Computed values

formula; symmetry; case; functional; remark; formation energy [eV per atom]; experiment
RhCo4; I4/m; -; SOGGA; doubtful: it includes the strain energy of another functional's geometry; 0.06; -
TaSnS3Se; Pmc21; -; HSE06 hybrid DFT; doubtful: it includes the strain energy of another functional's geometry; -0.52; -
Ir2Si; Pnma; -; DFT-LDA; doubtful: it includes the strain energy of another functional's geometry; -0.55; -
FeCoNi2; P4/mmm; -; DFT (PBEsol); -; -0.05; -
Ru2Si; Pnma; -; MACE-MPA-0 (machine-learned potential); -; -0.40; -
CaCdP; C2/m; -; BLYP+D3(BJ); -; -0.88; -
AlB2; P6/mmm; -; DFT (PBEsol); -; -0.07; formation enthalpy = -16 kcal/mol (298 K)
ordered InSe0.5S0.5; Pmn21; superlattice with a 2 + 2 repeat; HSE06 hybrid DFT; doubtful: it includes the strain energy of another functional's geometry; -0.59; -
Hf4Au2AlIn; P4/mmm; superlattice with a 1 + 1 repeat; HSE06 hybrid DFT; doubtful: it includes the strain energy of another functional's geometry; -0.36; -
MgSiAsP; I212121; superlattice with a 1 + 1 repeat; r2SCAN+D4; -; -0.47; -
CsKCeI5Br; Cm; 2 + 2 superlattice; DFT (PBEsol); -; -1.58; -
Sn4SSeTe2; R-3m; -; r2SCAN meta-GGA; -; -0.32; -
Zr2NbVC2N2; Pmm2; superlattice with a 1 + 1 repeat; HSE06 hybrid DFT; -; -1.04; -
Fe3Co2Ir2Cu; P4mm; superlattice with a 1 + 1 repeat; r2SCAN meta-GGA; doubtful: it includes the strain energy of another functional's geometry; -0.09; -
LuScSe4; P4mm; superlattice with a 1 + 1 repeat; DFT (PBEsol); -; -1.42; -
CsKGa2Pb2; P4mm; -; r2SCAN meta-GGA; -; -0.21; -